Computed values

At the PBEsol level, NiCuMo2 (#25) shows a mean atomic volume of 13.0 Å³/atom.

According to r2SCAN, Pd5Ta (#65) (biaxial ε∥ = +1.6%, (010) plane) has a density of electronic states g(E) within roughly 0.2 eV on either side of the Fermi level of 0.491 states/eV per atom, a ΔE vs. the undeformed cell of 5.652 meV/atom and a mean in-plane normal stress in the tension-positive convention of 3.658 GPa.

According to HSE06, InCu3 (#221) (in the unit cell of Ag3In) (remark: without LO-TO splitting) has a highest Γ-point phonon frequency of 91 1/cm.

According to optB88-vdW, Ru3NbSi4 (#146) (in the unit cell of NbCo3Si4) has a density of electronic states g(E) within roughly 0.2 eV on either side of the Fermi level of 0.488 states/eV per atom.

According to HISS, AlGa5N2Sb4 (#156) (remark: doubtful) has a theoretical direct gap Eg,dir of 0.451 eV.

At the r2SCAN level, Ag8SF6 (R-3) (+1% biaxial strain in the (10-10) plane) shows a mean atomic volume of 16.0 Å³/atom.

According to PBEsol, AlNbTiN (#187) has an incompressibility of 181 GPa.

According to PBEsol, KAgCl2 (C2/m) has a static dielectric constant κ of 3.5.

At the r2SCAN level, ordered GaP0.8Sb0.2 (#44) (biaxial ε∥ = -0.5%, (100) plane) (remark: without LO-TO splitting) shows a highest Γ-point phonon frequency of 385 1/cm.

According to HSE06, Al2Pt3Mo (#123) (in the unit cell of MoRh3Al2) has a minimum optical phonon frequency ω_min at the Γ point (imaginary modes negative) of 75.80 1/cm.

At the PBE0 level, ordered Ba0.8Ca0.2Te (#139) (biaxial ε∥ = +1.6%, (110) plane) shows a minimum optical phonon frequency ω_min at the Γ point (imaginary modes negative) of 22.30 1/cm.

According to optB86b-vdW, Hf3Sr3Sb2P4 (#2) (remark: doubtful: it includes the strain energy of another functional's geometry) has a formation energy per atom of -1.07 eV per atom.

According to PET-OMAD-S (machine-learned potential), Al2In2NP3 (#25) (-3% [010] uniaxial strain) has a ΔE vs. the undeformed cell of 6.827 meV/atom and a uniaxial normal stress (compression negative) of -3.747 GPa.

According to r2SCAN, Pt6MoZn (#123) (in the unit cell of MgMoPt6) has a basal-plane ρe-ph at 300 K of 26.54 micro-ohm cm, a c-axis electron-phonon resistivity at 300 K of 65.01 micro-ohm cm, an electron-phonon coupling constant λ of 0.318 and a conduction-electron mean free path at 300 K of 5.496 nm.

At the HSE03 level, BeCdHgSe3 (P3m1) (on the lattice of BeCdHgS3) shows a theoretical bandgap of 1.34 eV.

According to WC, TiHfSi (#129) has a theoretical bandgap of 0.00 eV.

At the PET-OMat-S (machine-learned potential) level, Cu2PtNiAl2 (P4mm) shows a formation energy per atom of -0.30 eV per atom.

At the MACE-MPA-0 (machine-learned potential) level, ZrY2C3 (#139) shows a mean atomic volume of 15.4 Å³/atom.

According to RPA@r2SCAN, InHCl2 (#166) has a formation energy per atom of -0.65 eV per atom.

According to PBEsol, Cu2GeSSe2 (Cmc21) (-1.2% biaxial strain in the (010) plane) has a ΔE vs. the undeformed cell of 2.424 meV/atom and a mean in-plane normal stress in the tension-positive convention of -1.628 GPa.

According to HSE06+D3(BJ), GaTeH (#1) has a theoretical bandgap of 1.88 eV.

At the HSE06 level, CuCaTeF (#129) (biaxial ε∥ = -0.75%, (001) plane) shows a theoretical direct gap Eg,dir of 2.701 eV, a ΔE vs. the undeformed cell of 0.671 meV/atom and a mean in-plane normal stress in the tension-positive convention of -0.755 GPa.

At the HSE06 level, HfZn2O4 (#74) (remark: without LO-TO splitting) shows a highest Γ-point phonon frequency of 685 1/cm.

According to HSE06, Y2O2Te (yttrium oxytelluride) (#139) (+1.6% [100] uniaxial strain) has a theoretical bandgap of 1.55 eV.